DFT results

Formula & Symmetry & Method & Result \\
\hline
Cs2Ag2SrI6 & C2/m & r2SCAN+rVV10 & Cs 5p orbital occupancy per atom 6.0; occupied Cs 5p band center relative to the valence band maximum -7.71 eV; Ag 4d orbital occupancy per atom 9.9; occupied Ag 4d band center relative to the valence band maximum -2.94 eV; I 5p orbital occupancy per atom 5.6; occupied I 5p band center relative to the valence band maximum -1.47 eV \\
La$_{6}$Ir$_{3}$Cu & P2$_{1}$/m, #11 & DFT (r2SCAN) & ρλ figure of merit along the worst transport axis 50.8 ×10⁻¹⁶ Ω m² \\
BaMn$_{3}$Ge$_{2}$ & P6$_{3}$/mmc, #194 & DFT (r2SCAN) & ħω_p (intraband, unscreened) 2.85 eV; lowest plasmon energy 12.69 eV; α$_{s}$ (opaque sample) 56 %; T$_{vis}$ of a 10 nm film 37 %; hyperbolic bandwidth 0.00 eV; mean ε2 over 800–2500 nm (interband only, no Drude term) 18 \\
Sm7VO4Se8 & Pbam & DFT (r2SCAN) & E$_{f}$ -2.6 eV atom⁻¹ \\